Computed values

According to ωB97X-D3(BJ), the product complex (PC) for the ligand exchange WH2Br3(g) + AlH3(g) → WH3Br2(g) + AlH2Br(g) (doublet spin state) has a Br-Al Mayer bond order (extra bond between the reactants) of 0.93, a q_Hirshfeld (first reactant fragment) of -0.13 e and a net spin population on the first reactant fragment of 0.96.